F4 Rb1 Sc1 [Cmcm]
functional: r²SCAN
formation energy: -3.90 eV/atom

Bi4 O8 Te1 Y2 [Cmmm]
functional: r2SCAN+rVV10
formation energy: -2.10 eV/atom

Ir1 O3 Sr2 [Immm]
functional: r²SCAN
formation energy: -2.21 eV/atom

Ta20C16N4H [P1], no spin
functional: r²SCAN
formation energy: -0.70 eV/atom